First-principles data

Task: estimate the PET-OMat-S (machine-learned potential) result for Au8Rh (space group #139) (-1.5% uniaxial deformation along [001]).
Answer: average volume per atom 17 A^3/atom

Task: estimate the rVV10 result for C5H4N2O2 (space group #11) (remark: doubtful).
Answer: conduction-band effective mass 2.95 m₀